Task: estimate the r²SCAN result for Ag25Bi3O18 (silver bismuth oxide) [P-3].
Answer: net spin moment 0.00 μ_B/atom

Q: What does r²SCAN+rVV10 give for the (011) surface of AsTe5 [Cmmm]?
A: The work function Φ is 4.67 eV.